Simulation summary

formula, space group, case, method, remark, result
cubic Co4PdPt, F-43m, -, HSE06 hybrid DFT, "doubtful: the run may have ended in a false, metastable or unconverged electronic or spin state", average volume per atom 13.1 A^3/atom
YTl2BiSe2S2, P2/m, -, r2SCAN meta-GGA, -, average volume per atom 28.3 A^3/atom
tetragonal ordered MgSe0.4Te0.6, I-4m2, +1.6% uniaxial strain parallel to [001], DFT (PBEsol), -, minimum optical phonon frequency ω_min at the Γ point (imaginary modes negative) 37.32 cm-1; mean clamped-ion dielectric constant 5.357; polarization-averaged long-wavelength refractive index 2.315; ne − no 0.009
tetragonal Al5P2AsBi2, I-4m2, using the Al5P2AsSb2 cell parameters, HSE06 hybrid DFT, -, computed lowest direct band-gap energy E_dir 0.890 eV
trigonal PtSn3S6Se2, P3m1, -1.2% uniaxial strain parallel to [11-20], HSE12, -, computed bandgap energy 1.23 eV
triclinic ZnBeSi2Sb3P, P1, -, DFT (PBEsol), -, ΔEf 0.00 eV per atom
LaCoAl5, P4/mmm, -, optB88-vdW, -, computed bandgap energy 0.00 eV
hexagonal CSi3, P-6m2, -, GFN1-xTB (tight binding), -, average volume per atom 16.4 A^3/atom
YAgSSe, Cmm2, +0.75% uniaxial strain along [010], HSE06 hybrid DFT, -, computed bandgap energy 1.85 eV
tetragonal WTiHfN3, I4mm, -, DFT (PBEsol), doubtful, "near-Fermi-level density of states (DOS, window half-width ≈ 0.2 eV) 0.373 states/eV per atom"
trigonal Zn7HgS7Se, P3m1, -, HSE06 hybrid DFT, -, computed bandgap energy 1.22 eV
cubic AuNaK2F6, Fm-3m, -, MS1, "doubtful: a missing or small moment may come from starting with too little spin, or none", "near-Fermi-level density of states (DOS, window half-width ≈ 0.2 eV) 0.913 states/eV per atom"